- monoclinic Cd2Hg2Se5Zn [Cm]: vdW-DF2 cell volume per atom 31.5 Å^3/atom
- orthorhombic AlMg [Cmmm], with the lattice vectors of MgZn: HSE12 (remark: doubtful: the k-mesh, or the interpolation on it, may be too coarse) mean density of states in a window of roughly ±0.4 eV centred on EF 0.297 states/eV per atom
- LuSi2NbO8 [I-4m2]: HSE06 hybrid DFT calculated band gap 4.32 eV
- tetragonal F4La2O2Sr [I4/mmm]: GGA-PBEsol enthalpy of formation -3.78 eV atom⁻¹
- orthorhombic Al4Ni2TaTi [Pmm2], under uniaxial strain of -3% in the [001] direction: GGA-PBEsol cell volume per atom 14.1 Å^3/atom
- tetragonal BMg3N3 [P4/mmm], under uniaxial strain of -2.4% in the [001] direction: r2SCAN meta-GGA (remark: doubtful) c-axis κ_lat at 300 K 9.223 W m-1 K-1
- ZrNbN2 [P4/mmm]: DFT-LDA calculated band gap 0.00 eV
- tetragonal MgO4S [I-4], under uniaxial strain of -0.5% in the [001] direction: OFR2 calculated lowest direct bandgap 5.756 eV
- TaGe2 [P4/nmm]: GGA-PBEsol ρλ product along [001] 47.08 10⁻¹⁶ Ω m², energy relative to the P6222 phase 106.4 meV/atom
- tetragonal HfSbZn [P4/nmm]: HISS mean density of states in a window of roughly ±0.4 eV centred on EF 0.293 states/eV per atom
- orthorhombic Cd2HgSSe2 [Cmc2_1]: WC enthalpy of formation -0.43 eV atom⁻¹
- monoclinic AlAs2Ga [P2_1/m]: r2SCAN meta-GGA (remark: without LO-TO splitting) maximum zone-center phonon frequency (no LO-TO splitting) 361 cm-1
- rhombohedral O2SiV [R-3m]: GGA-PBEsol mean density of states in a window of roughly ±0.2 eV centred on EF 0.625 states/eV per atom, average Fermi velocity 3.751 10⁵ m/s
- tetragonal LaMg2Zn2 [I4/mmm]: SevenNet-l3i5 (machine-learned potential) enthalpy of formation -0.27 eV atom⁻¹
- trigonal Cd2Se2TeZn [P3m1]: PET-MAD-S 1.6 (machine-learned potential) Voigt–Reuss–Hill shear modulus 18.15 GPa, E_VRH 48.27 GPa, elastic stiffness constant C11 75.74 GPa, elastic stiffness constant C12 34.44 GPa, elastic stiffness constant C13 30.29 GPa, elastic stiffness constant C33 82.95 GPa
- tetragonal Hg4SSe2Te [P-4m2], with the lattice vectors of Cd4SSe2Te: HISS+SOC (remark: doubtful: the gap is so narrow that the bands may be crossed or inverted) calculated lowest direct bandgap 0.073 eV